Computed values

Br2* → 2 Br* on Si-terminated tetragonal MoSi2(112) / optB88-vdW//rev-vdW-DF2 (remark: the same calculation in rev-vdW-DF2 missed its lab check; the path may rise further; only an estimate, as no saddle converged) / activation energy from the adsorbed reactant 0.02 eV / energy of the activated complex relative to the reactant in the gas phase -1.47 eV
reaction NH2OH⁺(g) → HONH⁺(g) + H(g), parent molecule: hydroxylamine / ωB97M-V//ωB97X-D3(BJ) (remark: not checked against measurements) / dissociation energy at 0 K 3.97 eV
ZrRuAs (P-62m, #189), r2SCAN structure / r²SCAN + SOC / Sharvin conductance per unit area through the (0001) plane 0.704 ×10¹⁵ S/m² / Sharvin conductance per unit area through the (10-10) plane 0.257 ×10¹⁵ S/m² / Sharvin conductance per unit area through the (11-20) plane 0.256 ×10¹⁵ S/m² / Sharvin conductance per unit area through the (10-11) plane 0.611 ×10¹⁵ S/m²
4-layer stack of GaS in AbbA BccB AbbA BccB stacking, sites lettered from the bottom, anions in capitals / r²SCAN+rVV10 (remark: not checked against measurements) / valence band maximum with respect to the top-side vacuum level, at 0.03 of the Γ→K distance -5.969 eV / VBM weight on layer 1 from the bottom 13 % / VBM weight on layer 2 from the bottom 37 % / VBM weight on layer 3 from the bottom 37 % / VBM weight on layer 4 from the bottom 14 % / conduction band minimum at M relative to the top vacuum level -3.876 eV
clean (0001) facet of Ru, reaction HfCp(NMe2)3 → Hf(C5H5)(NMe2)2* + NMe2* (HfCp(NMe2)3 = (cyclopentadienyl)tris(dimethylamido)hafnium) at a full inhibitor layer of N,N-dimethylaniline (bound by PhNMe2 → C8H10N* + ½ H2; 1.9 per nm²), 1.57 nm² cell, gas at 10 Pa / transition-state theory on rev-vdW-DF2//r²SCAN+rVV10 (remark: not checked against measurements; from a constrained structure, not a true saddle; the inhibitors move aside, over an unknown barrier; with estimated vibrations) / log10 of the first-order rate constant for reaction of the adsorbed species, in s⁻¹, at 250 °C -19.6
otherwise H-terminated Si(110), reaction AsH2C(CH3)3(g) → AsHC(CH3)3* + H* (dissociative adsorption) at two bonded surface atoms (bare Si and bare Si), 1.25 nm² cell / transition-state theory on rev-vdW-DF2//r²SCAN+rVV10 (remark: r2SCAN+rVV10 missed its lab check on barriers) / log₁₀ of the first-order rate constant for reaction from the adsorbed state, in s⁻¹, at 400 °C 9.9 / log₁₀ of the first-order rate constant for reaction from the adsorbed state, in s⁻¹, at 600 °C 10.6 / log₁₀ of the first-order rate constant for reaction from the adsorbed state, in s⁻¹, at 800 °C 11.1 / log₁₀ of the first-order rate constant for reaction from the adsorbed state, in s⁻¹, at 1000 °C 11.5
Al-doped ferroelectric orthorhombic HfO2 (Pca2_1) with 12.5% of the cations substituted, the dopants clustered on neighboring sites and charge-compensating vacancies on 3.12% of the O sites, stress-free, Hf28Al4O62 cell, single domain, axis 1 the long one and 3 along the polarization as counted from fluorite / r²SCAN (remark: not checked against measurements) / piezoelectric charge constant d33 -2.6 pm/V / piezoelectric charge constant d31 -4.7 pm/V / piezoelectric charge constant d32 -0.4 pm/V / piezoelectric charge constant d15 -4.5 pm/V / piezoelectric charge constant d24 5.1 pm/V / effective d33,f of a film clamped by its substrate, along c -3.80 pm/V
rhombohedral YOF, In replacing Y (InY) / r²SCAN with HSE06 band edges (remark: the host's gap may be too narrow; the carriers probably lie mostly on the host's atoms) / transition level (0/-2) above E_v 5.00 eV / transition level (0/-2) below E_c 1.63 eV
an isolated pair of neutral V and Co atoms, lowest electronic state found, classical scattering by the repulsive part of the potential, V striking Co at rest, by laboratory energy / scalar-relativistic r²SCAN (remark: not checked against measurements) / nuclear contribution to the stopping cross section at 186 eV 266 eV Å² / nuclear contribution to the stopping cross section at 559 eV 503 eV Å² / nuclear contribution to the stopping cross section at 1864 eV 926 eV Å² / nuclear contribution to the stopping cross section at 5593 eV 1450 eV Å²
an extra Li atom in hydrogenated amorphous silicon carbonitride (SiCN:H) with 21% H, charge +1, mean over cells / r²SCAN (remark: not checked against measurements; the glass is a bond-switching model; the guest binds to a flaw of the glass in some cells) / migration barrier over 10 Å from the lowest-energy site 1.37 eV
AlMe2Cl adsorbed on fluorinated monoclinic HfO2(001), with 7.6 bridging F per nm², coverage 0.95 per nm², intact / rev-vdW-DF2//r²SCAN+rVV10 (remark: not checked against measurements; one of several forms of this termination; counts from the monomer, though the vapour can be largely dimers; the surface is metastable, as it has a lower form) / adsorption energy, negative when adsorption is favourable -1.82 eV
bare TiN(100), surface N atom (bonded to 5 Ti, and to Hf of the adsorbate; 0.1 Å above the adsorbate-free surface's top heavy atom) beside the adsorbed product of the step HfCp(NMe2)3 → Hf(C5H5)(NMe2)2* + NMe2*, coverage 0.86 per nm² / r²SCAN ΔSCF on r²SCAN+rVV10 geometries (remark: its lab check passed, but had no case like this; the program warned about the relaxation's electronic state; the product may have lower forms) / E_B(N 1s) (E_F = 0, calibrated to one experimental line) 397.61 eV / N 1s binding energy shift relative to the substrate peak 0.39 eV / initial-state contribution to the substrate-referenced nitrogen 1s binding-energy shift 0.35 eV / final-state contribution to the N 1s core-level shift relative to the substrate peak 0.04 eV
AlClI2 surface species on an Al3Ta(110) slab with aluminum termination / rev-vdW-DF2 (remark: this method missed its lab check) / surface binding energy of the adsorbate, E_b (negative if bound) -2.58 eV / E_form using solid Al and HCl, HI and H2 gases as references -5.38 eV
(0001) surface of β-Si3N4 with 6.0 NH2 nm⁻² and 6.0 NH nm⁻², etch step (*N)2(*NH)SiF + CH2F2(g) → (*N)2SiF2 + *NH(CH2F) (CH2F2 breaking the Si-N back bond (to *NH)), 1.50 nm² cell / transition-state theory on r²SCAN+rVV10 (remark: this method missed its lab check on barriers) / log10 of the reaction rate per free site (s⁻¹) from the gas at 1 Torr and 25 °C -60.0 / log10 of the reaction rate per free site (s⁻¹) from the gas at 1 Torr and 250 °C -34.0 / log10 of the reaction rate per free site (s⁻¹) from the gas at 1 Torr and 600 °C -20.0 / log10 of the first-order rate constant in s⁻¹ for reaction of the adsorbed reactant at 25 °C -54.0 / log10 of the first-order rate constant in s⁻¹ for reaction of the adsorbed reactant at 250 °C -26.5 / log10 of the first-order rate constant in s⁻¹ for reaction of the adsorbed reactant at 600 °C -11.8
NaCl-type AlN with B substituting 2.08% of the cations, stress-free, one quasi-random Al47BN48 cell / r²SCAN+rVV10 (remark: this method missed its lab check) / relative energy with respect to the wurtzite phase 325.7 meV per formula unit
InGaZnO4 (amorphous, quench rate = 270 K/ps), O atom (bonded to 2 In and 1 Ga at 1.86 to 2.15 Å), defect-free, quenched sample 1 / LAK on r²SCAN geometries (remark: such values missed their lab check; a learned potential made the glass) / ¹⁷O QCC (C_Q) 3.39 MHz
polar orthorhombic (Pca21) ZrO2 with Mg on 3.12% of the cation sites and compensating vacancies on 1.56% of the O sites, (001) film at +1% biaxial strain, one quasi-random Zr31MgO63 cell, uniform polarization reversal with the polar and spacer layers swapping roles / HSE06 on r²SCAN+rVV10 geometries (remark: not checked against measurements; probably an upper bound) / switching barrier E_b 33.8 meV per formula unit
AlCl2F* → AlCl2* + F* step on the Al-terminated γ-TiAl(110) slab / r²SCAN+rVV10//rev-vdW-DF2 (remark: this method puts whole depositions too far uphill; the slab's lower magnetic state isn't used) / ΔE_rxn (species adsorbed separately) 0.49 eV
ScRhSi2 (Pnma, #62), r2SCAN structure, axes b < a < c / LAK + Boltzmann transport with a constant mean free path (remark: the same calculation in r2SCAN missed its lab check; may not be converged; so anisotropic that a polycrystal's value can lie far from the mean) / apparent carrier concentration from the magnitude of the mean Hall coefficient at 295 K 4.70 ×10²² cm⁻³ / Hall mobility per nm of mean free path at 295 K 0.344 cm2/V·s
B-for-Si substitution at an undercoordinated Si site (three Si–N back bonds, one dangling bond) near the interface in SiO2-capped Si3N4, 6.8 Å into the amorphous Si3N4 from interface 1 / TASK (remark: one site in one model; a metastable level in HSE06; the same calculation in HSE06 missed its lab check) / (0/-1) charge transition level above the a-Si3N4 VBM 3.15 eV / (-1/-2) charge transition level above the a-Si3N4 VBM 2.04 eV
Sr2SnO4 (Ruddlesden-Popper), stress-free, space group P42/ncm, the ideal Ruddlesden-Popper cell's axes a ≤ b, single domain at 0 K and fixed strain / GGA-PBEsol / static k-value in the a direction 16.5 / static dielectric constant along b 16.5 / c-axis static κ 11.7
the reaction MoO2Br2* + H* → MoO2Br* + HBr* on Si-terminated Mo3Si(110) / harmonic transition-state theory on RPBE//rev-vdW-DF2 (remark: only an estimate, as no saddle converged) / 200 °C forward rate constant per site at unit coverages, log10(k/s⁻¹) 2.6 / 300 °C forward rate constant per site at unit coverages, log10(k/s⁻¹) 4.9 / 400 °C forward rate constant per site at unit coverages, log10(k/s⁻¹) 6.4 / log10 of the reverse reaction rate per site in s⁻¹ at unit coverages and 300 °C 8.6
[Sc(H2O)7]³⁺(aq), capped octahedral, singlet / ωB97M-V/SMD//B3LYP-D4 with no outer waters / smallest WBI between Sc and a coordinated water molecule 0.33 / max Wiberg BO for Sc–aqua bonds 0.38
Cr on Mo's site in free-standing monolayer 2H-MoSe2 / r²SCAN+rVV10 (remark: such values missed their lab check) / acceptor level (0/-1) above E_v 1.39 eV / acceptor level (0/-1) below E_c 0.18 eV / defect level ε(0/-1) with respect to the vacuum level -4.19 eV / double acceptor level (-1/-2) above E_v 2.26 eV / double acceptor level (-1/-2) below E_c -0.69 eV / defect level ε(-1/-2) with respect to the vacuum level -3.32 eV